DFT results

compound	space group	system	theory	valence band maximum below the vacuum level [eV]
LiTlHgTe2	C2/m	(001) surface, 9.1 Å film	N12	4.40
LaAgOSe	P4/nmm	(101) surface, 11.2 Å film	GGA-PBEsol	3.07
Ga3NAsSb	Cm	(010) surface, 5.7 Å film	HSE	5.39
Hf<sub>2</sub>TiS<sub>4</sub>Se<sub>2</sub>	C2/m	two-dimensional crystal, 2 layers	HSE06+D3	6.28
(11-20) Li<sub>2</sub>MgZnN<sub>2</sub> surface	R3m	3.5 Å film	r²SCAN	3.10
(001) KNO<sub>2</sub> surface	P2<sub>1</sub>/c	6.7 Å film	GGA-PBEsol	5.19
(11-20) InAl<sub>3</sub>As<sub>3</sub>Sb surface	P3m1	8.3 Å film	DFT-LDA	5.25
RhPoBr	-	neutral bromine vacancy in a sheet, 36-atom cell	HSE	4.55